Computed values

ZnCrF4 (P3) was studied in r2SCAN+U, where its volume equals 12.1 Å³/atom.
PO2F (P2_1) was studied in r2SCAN+rVV10, where its calculated band gap equals 6.41 eV.
AgCuFeCrO4 (P2/c) was studied in r2SCAN+U, where its volume equals 11.7 Å³/atom.
Co2Pd (P-3m1) was studied in DFT (r2SCAN), where its largest atomic moment equals 2.03 μB, its magnetisation equals 1.27 T, its size of the spin polarisation at Fermi level equals 66 % and its lead of parallel spins over the best other order equals 41 meV per magnetic atom.
Within DFT (r2SCAN), MnFeIn2O6 (P2_1/c) (remark: not an altermagnet) is found to have a spin polarisation of a current along its best direction of 0.00 %, a largest altermagnetic splitting of 0.00 eV and a mean altermagnetic splitting of 0.000 eV.
NbGa4 (Im-3m) (double counting: fixed, bands: pbesol, kelvin: 600) was studied in PBEsol+DMFT at 600 K with a fixed double counting, where its magnetic ions' share of the states at the poorer edge of the gap by DMFT, taken as 0 if there is no gap or a wide band sets it equals 0.00 %.
Cr5Nb2W2O18 (P-42_1m) was studied in r2SCAN+U, where its formation energy equals -2.49 eV/atom.
BaAgZnO3 (P2_1/c) was studied in DFT (r2SCAN), where its formation energy equals -1.53 eV/atom.